1. tetragonal Li2LaAlO4 (lithium lanthanum aluminum oxide) in I-42m, tetragonal, biaxially strained by +2.4% in the (110) plane: r²SCAN+D3(BJ) volume 11.4 Å³ per atom
2. Ca2AlSi3 in Imm2: PET-OMat-S (machine-learned potential) volume 21.4 Å³ per atom